First-principles data

PBEsol on rescaled r2SCAN geometries predicts that a substrate-free layer, 1.17 nm thick, parallel to the (111) plane of cubic hafnium nitride (space group Fm-3m, cubic) (9 atomic layers thick, Hf-terminated top and bottom, current in the [10-1] direction at 300 K) (remark: not checked against measurements; functionals differ widely on its moments; another spin state competes) has a ballistic conductance per unit width of 14.2 G₀/nm, a Sharvin conductance per unit area of 0.942 ×10¹⁵ S/m², a conductance per unit cross section relative to bulk in the ballistic limit of 0.805 and a relative conductivity σ/σ_bulk (constant-τ approximation, same τ for both) of 0.272.

RPBE on rescaled r2SCAN geometries predicts that a substrate-free layer, 1.17 nm thick, parallel to the (001) plane of tetragonal tantalum arsenide (space group I41md, tetragonal) (8 atomic planes, different top and bottom terminations (top: Ta), ordered array of 8.4 F adatoms per nm² on the upper surface, at 300 K, current flow in the poorer-conducting in-plane ⟨100⟩ direction) (remark: not checked against measurements) has a ballistic conductance per unit width of 3.11 G₀/nm, a Sharvin conductance per unit area of 0.203 ×10¹⁵ S/m², a conductance per unit cross section relative to bulk in the ballistic limit of 5.02 and a relative conductivity σ/σ_bulk (constant-τ approximation, same τ for both) of 3.37.

r²SCAN gives a substrate-free layer, 5 nm thick, parallel to the (111) plane of cubic gold (space group Fm-3m, cubic) (number of atomic layers: 21, T: 300 K, transport axis: [1-21]) (remark: not checked against measurements) a ballistic conductance per unit width at E − EF = -0.2 eV of 52.0 G₀/nm, a ballistic conductance per unit width at E − EF = -0.1 eV of 52.8 G₀/nm, a ballistic conductance per unit width at E − EF = +0.1 eV of 54.0 G₀/nm and a ballistic conductance per unit width at E − EF = +0.2 eV of 54.4 G₀/nm.

PBEsol + non-self-consistent spin-orbit coupling predicts that a substrate-free layer, 0.68 nm thick, parallel to the (111) plane of cubic platinum (space group Fm-3m, cubic) (3 atomic planes, ordered array of 7.5 F adatoms per nm² on the upper surface, at 300 K, current flow in the [10-1] direction) (remark: not checked against measurements) has a ballistic conductance per unit width at E − EF = -0.2 eV of 11.4 G₀/nm, a ballistic conductance per unit width at E − EF = -0.1 eV of 11.2 G₀/nm, a ballistic conductance per unit width at E − EF = +0.1 eV of 11.3 G₀/nm and a ballistic conductance per unit width at E − EF = +0.2 eV of 11.2 G₀/nm.

PBEsol on rescaled r2SCAN geometries predicts that a free-standing 1.83 nm thick (112) film of Pt2Si (space group I4/mmm) (9 atomic layers, 300 K, current along [11-1]) (remark: not checked against measurements) has a ballistic conductance per unit width of 12.7 G₀/nm, a Sharvin conductance per unit area of 0.540 ×10¹⁵ S/m², a conductance per unit cross section relative to bulk in the ballistic limit of 0.664 and a relative conductivity σ/σ_bulk (constant-τ approximation, same τ for both) of 0.470.

PBEsol on rescaled r2SCAN geometries predicts that a substrate-free layer, 0.71 nm thick, parallel to the (111) plane of cubic silver (space group Fm-3m, cubic) (3 atomic planes, ordered array of 6.9 N adatoms per nm² on the upper surface, at 300 K, current flow in the [1-21] direction) (remark: not checked against measurements) has a ballistic conductance per unit width of 4.94 G₀/nm, a Sharvin conductance per unit area of 0.546 ×10¹⁵ S/m², a conductance per unit cross section relative to bulk in the ballistic limit of 0.616, a relative conductivity σ/σ_bulk (constant-τ approximation, same τ for both) of 0.286 and a fraction of the adsorbate-free film's ballistic conductance along the same lattice direction of 0.598.

RPBE on rescaled r2SCAN geometries gives a substrate-free layer, 1.13 nm thick, parallel to the (112) plane of tetragonal niobium arsenide (space group I41md, tetragonal) (10 atomic planes, asymmetric terminations, Nb-terminated upper surface with an ordered array of 3.2 O adatoms per nm², 300 K, current parallel to [11-1]) (remark: not checked against measurements; functionals differ widely on its moments) a ballistic conductance per unit width of 2.57 G₀/nm, a Sharvin conductance per unit area of 0.174 ×10¹⁵ S/m², a conductance per unit cross section relative to bulk in the ballistic limit of 5.47, a relative conductivity σ/σ_bulk (constant-τ approximation, same τ for both) of 3.04 and a fraction of the adsorbate-free film's ballistic conductance along the same lattice direction of 0.774.

RPBE on rescaled r2SCAN geometries predicts that a substrate-free layer, 1.85 nm thick, parallel to the (111) plane of cubic AlSc (space group Pm-3m, cubic) (19 atomic layers thick, Al-terminated top and bottom, current in the [1-21] direction at 300 K) (remark: not checked against measurements) has a ballistic conductance per unit width of 5.78 G₀/nm, a Sharvin conductance per unit area of 0.239 ×10¹⁵ S/m², a conductance per unit cross section relative to bulk in the ballistic limit of 0.624 and a relative conductivity σ/σ_bulk (constant-τ approximation, same τ for both) of 0.322.